DFT (PBEsol) gives CoIr2Si4 [No. 12] an electronic DOS in a window of about ±0.2 eV centered on the Fermi energy of 0.339 states/eV per atom, a near-E_F spin polarization of 3.57 % and a highest spin magnetic moment among all atomic sites of 0.339 Bohr magnetons.